First-principles data

crystal & space group & system & functional & remark & result \\
\hline
zinc-blende Si0.5Ge0.5 & - & Ga_Si-P_Ge pair, an ordered alloy, charge 0, atom: P with 3 Si at 2.33 Å and 1 Ga at 2.44 Å, part of the defect & PBEsol ΔSCF on r²SCAN geometries & such values missed their lab check, which had only other elements; one k-point can split like atoms by about 0.3 eV & P 2p core-level binding energy shift relative to substitutional P on the Ge site in charge state +1 -0.61 eV \\
zinc-blende InP & F-43m & O on P's site next to Si on In's site, charge +2, atom: P with 1 Si at 2.30 Å and 3 In at 2.60 to 2.61 Å, 2.3 Å from the defect & PBEsol ΔSCF on r²SCAN geometries & such values missed their lab check, which had only other elements; one k-point can split like atoms by about 0.3 eV & ΔBE(P 2p) vs. defect-free bulk 0.67 eV \\
In-terminated InP(001)/Al2O3 heterostructure & - & P atom (bonded to 4 In at 2.60 to 2.69 Å; 2.6 Å from the defect's centre; 1.6 Å into the InP from the interface) at an In dangling bond (backed by two P and one O) (charge +1; 0.6 Å into the InP from the interface) in a stack & HSE06 ΔSCF & atoms' shifts narrowly missed their lab check; one small model of the interface; the defect has rebonded away from its first site & P 2p core-level shift relative to the mean binding energy inside defect-free InP 0.62 eV \\
HfO4Si & I41/amd, tetragonal & La_Hf-P_Si pair, charge -2, atom: P with 3 O at 1.57 Å and 1 Si at 2.30 Å, part of the defect & r²SCAN ΔSCF & such values missed their lab check, which had only other elements & P 2p core-level binding energy shift relative to substitutional P on the Si site in charge state +1 -3.18 eV; initial-state component of the P 2p XPS chemical shift, referenced to phosphorus substituting for silicon in the +1 charge state -2.88 eV; final-state contribution to the P 2p core-level shift relative to P on the Si site in charge state +1 -0.30 eV \\